monoclinic Zn2WO4 (C2/c), W antisite on the Zn site (W_Zn); DFT-HSE06; acceptor level (-1/0) above Ev 1.64 eV; acceptor level (-1/0) below Ec 0.23 eV; transition level (-3/-1) above Ev 1.76 eV; transition level (-3/-1) below Ec 0.11 eV; transition level (-4/-3) above Ev 1.83 eV; transition level (-4/-3) below Ec 0.04 eV
zinc blende MgSe (F-43m), substitutional Co on the Mg site (Co_Mg); r2SCAN+rVV10 with HSE06 band edges (remark: further charges may be stable); zero-phonon line for electron capture in charge state +1 3.20 eV; lattice reorganization energy λ (e⁻ capture, initial q = +1) 0.35 eV; ⟨ħω⟩ (e⁻ capture, initial q = +1) 34 meV; lower bound on the Huang–Rhys factor S for electron capture in charge state +1 10.2; classical electron capture barrier for charge state +1 5.87 eV; photoluminescence peak energy for radiative recombination of a conduction-band electron with the defect in charge state +1 2.85 eV
cubic FeIr3 (Pm-3m), Al as a dilute alloying solute; DFT-r2SCAN (remark: it replaces Fe); heat of solution ΔH_sol at the solubility limit 0.54 eV; misfit volume ΔV 1.1 Å³ per solute atom
tetragonal Ta4Rh5 (I4/mmm), (110) facet, outermost layer a half layer of Rh, subsurface 2 Ta; DFT-r2SCAN; work function φ 4.3 eV
monoclinic C16H6O8Pb2 (C2/m), substitutional Cl on the O site (Cl_O), 8j site at (0.2, 0.19, 0.79); r2SCAN+rVV10 with HSE06 band edges; no. of unpaired electrons for defect charge +1 0.00; no. of unpaired electrons for defect charge 0 1
beta-AgVO3 (Cm), (60-1) surface, ending in O over O, 2 O, AgV2 (out of AgV3), Ag (out of Ag2V) and O and, on the other side, ending in O over 3 O, AgV (out of Ag2V), V (out of AgV3), Ag and 2 O; DFT-r2SCAN; average surface energy of the two slab faces 0.45 J/m²; mean tensile surface stress τ (in-plane average) 0.5 N/m
rhombohedral Li4Ta3NbO12 (R3), H at an interstitial site (H_i); r2SCAN with HSE06 band edges; emission linewidth at 300 K for hole capture by the 0 charge state 0.68 eV
monoclinic DyMoO4Cl (C2/m), substitutional F on the O site (F_O), 8j site at (0.2, 0.31, 0.15); r2SCAN with HSE06 band edges; no. of unpaired electrons for defect charge +1 0.00; no. of unpaired electrons for defect charge 0 1